We ran r2SCAN+U on V₃FeO₉ (space group Pnma) and found that its net magnetization is 0.00 Bohr magnetons per atom.
When chalcopyrite AlCuS₂ is calculated with DFT-PBE, the shear modulus is 35 GPa and the E is 93 GPa.
When TaB₂C (space group Pmma) is calculated with DFT-r2SCAN, the net magnetization is 0.00 Bohr magnetons per atom.
When MnLiNaO₃ (space group C2/m) is calculated with DFT-r2SCAN, the formation energy per atom is -2.12 eV/atom.
We ran DFT-r2SCAN on Ba3Si4B4O17 (space group C2/c) and found that its average volume per atom is 12.3 Å3/atom.
When MoMnTeBr₃ (space group Cmc2₁) is calculated with r2SCAN+U+rVV10, the crystal density is 4.74 g/cm3.
When Mn₂CaSrO₆ (space group P2₁/m) is calculated with r2SCAN+U, the maximum on-site magnetic moment is 2.52 Bohr magnetons, the magnetization is 0.00 T and the energy gain of the FM state over the most stable alternative spin configuration is -39 meV per magnetic atom.
When elpasolite LuNaCs₂F₆ is calculated with r2SCAN+rVV10, the net magnetization is 0.00 Bohr magnetons per atom.
We ran DFT-r2SCAN on TaLiS₃ (space group C2/m) and found that its net magnetization is 0.00 Bohr magnetons per atom.
We ran DFT-r2SCAN on BaSiB2O6 (space group P21) and found that its crystal density is 4.52 g/cm3 and its crystal binding energy relative to isolated atoms is 6.49 eV/atom.
We ran DFT-r2SCAN on B19 IrMo and found that its crystal density is 16.18 g/cm3, its energy relative to competing phases is -72 meV per atom and its DOS at the Fermi level is 0.65 per eV per atom.
When PbK₉ (space group P6̄m2) is calculated with DFT-r2SCAN, the average volume per atom is 71.8 Å3/atom.
We ran r2SCAN+rVV10 on PuO₃H₃ (space group P6₃) and found that its computed band gap Eg is 0.66 eV.
We ran r2SCAN+rVV10 on Ac₂Tl₃Br₁₅ (space group R32) and found that its formation energy per atom is -1.19 eV/atom.
We ran DFT-r2SCAN on Al₂SrNF₅ (space group Immm) and found that its formation energy per atom is -3.07 eV/atom.
When CsCl-type AlNi is calculated with DFT-PBEsol, the crystal density is 6.07 g/cm3 and the DOS at the Fermi level is 0.40 per eV per atom. In experiments on it, the density is 5.9 g/cm³ (B2).